DFT results

1. 3C-SiC (F4̄3m), C-site Hf (HfC), 1×10²⁰ cm⁻³ defects in the +2 charge state, Hf displaced on relaxation into an interstitial–vacancy-like pair, without phonon–carrier scattering: r²SCAN + T-matrix and Boltzmann transport (remark: this method missed its lab check on dopants that give free carriers; the defect's scattering is probably a little low) ⟨τ_ph-def⁻¹⟩ at 2 THz 4.7 ns⁻¹, ⟨τ_ph-def⁻¹⟩ at 3 THz 71 ns⁻¹, ⟨τ_ph-def⁻¹⟩ at 4 THz 810 ns⁻¹, ⟨τ_ph-def⁻¹⟩ at 6 THz 340 ns⁻¹, ⟨τ_ph-def⁻¹⟩ at 8 THz 230 ns⁻¹, ⟨τ_ph-def⁻¹⟩ at 12 THz 210 ns⁻¹